Simulation summary

| formula | space group | system | functional | remark | A_iso(⁶⁹Ga) [MHz] | dipolar hyperfine coupling T(⁶⁹Ga) (A∥ = A_iso + 2T) [MHz] |
|---|---|---|---|---|---|---|
| wurtzite GaN | P6_3mc | Ge–Mn defect pair (Ge_Ga–Mn_Ga), charge 0, spin 5/2, about C1 symmetry, nucleus: Ga with 4 N at 1.90 to 1.96 Å, 3.18 Å from the atom with the most spin | r2SCAN on HSE06 geometries | the isotropic part lacks core polarization; in a test radical the isotropic part was over 25% off the all-electron value | 10.8 | 0.57 |
| β-Ga2O3 | - | Ge–Mg defect pair (Ge_Ga–Mg_Ga), charge +1, spin 1/2, on the Ga site with 4 O at a mean 1.84 Å and the Ga site with 6 O at a mean 2.00 Å, about C1 symmetry, nucleus: Ga with 4 O at 1.82 to 1.91 Å, 3.25 Å from the atom with the most spin | DD-PBE0 on HSE06 geometries | the isotropic part lacks core polarization | -38.3 | 0.56 |